| Compound | Space group | System | Functional | Remark | Result |
|---|---|---|---|---|---|
| fcc palladium | - | - | AM05 | doubtful | density of states within about 0.4 eV of the Fermi level 1.636 states/eV per atom |
| PdGe (palladium monogermanide) | #194 | - | SCAN | - | density of states within about 0.4 eV of the Fermi level 0.424 states/eV per atom |
| NbW2CrAsP | #6 | superlattice with 2/2 periodicity | rev-vdW-DF2 | - | density of states within about 0.4 eV of the Fermi level 0.569 states/eV per atom |
| SrAl4 | I4/mmm | - | DFT-PBEsol | - | density of states within about 0.4 eV of the Fermi level 0.290 states/eV per atom |
| MgCuCo2N | P4/mmm | 2 + 2 superlattice | DFT-PBE | doubtful: the cell may not be fully relaxed | density of states within about 0.4 eV of the Fermi level 0.960 states/eV per atom; spin polarisation near the Fermi level -49.16 %; largest spin moment on one atom 1.769 μB |
| intermetallic W6ReMo | #10 | superlattice with 1/1 periodicity | PW91 | - | density of states within about 0.4 eV of the Fermi level 0.634 states/eV per atom |
| VNbAsP | #44 | - | PW91 | - | density of states within about 0.4 eV of the Fermi level 0.374 states/eV per atom |
| ordered Ta0.5Nb0.5As0.25P0.75 | #8 | superlattice with 1/1 periodicity | DFT-PBEsol | - | density of states within about 0.4 eV of the Fermi level 0.238 states/eV per atom |
| ordered Ta0.5Nb0.5Re | #12 | - | DFT-PBE | - | density of states within about 0.4 eV of the Fermi level 0.575 states/eV per atom |
| Zr2HfCN2 | I4/mmm | - | DFT-PBE | - | density of states within about 0.4 eV of the Fermi level 0.260 states/eV per atom |
| barium silver bismuth arsenide Ba2Ag2BiAs | #187 | superlattice with 1/1 periodicity | DFT-PBE | - | density of states within about 0.4 eV of the Fermi level 0.108 states/eV per atom; shear modulus (Hill average) 22.67 GPa; Young's modulus (Hill average) 56.68 GPa; highest zone-centre vibration of the computed cell 143.7 cm⁻¹; Poisson's ratio (Hill average) 0.250; longitudinal speed of sound in a polycrystal 3.192 km/s |
| zirconium titanium vanadium silicide ZrTi2VSi4 | #47 | - | DFT-PBE | - | density of states within about 0.4 eV of the Fermi level 0.614 states/eV per atom |
| V4C2AsP | P-3m1 | 2 + 2 superlattice | WC | - | density of states within about 0.4 eV of the Fermi level 0.534 states/eV per atom |
| intermetallic SnMoNi6 | #25 | superlattice with 1/1 periodicity | DFT (LDA) | - | density of states within about 0.4 eV of the Fermi level 0.806 states/eV per atom |
| hP12-tungsten diboride | #194 | - | DFT-PBEsol | - | density of states within about 0.4 eV of the Fermi level 0.264 states/eV per atom |
| ThPSe | #129 | - | WC | doubtful: the cells may differ in a second way, such as a distortion that only some of them made, so their differences needn't come from the stated change | density of states within about 0.4 eV of the Fermi level 0.298 states/eV per atom |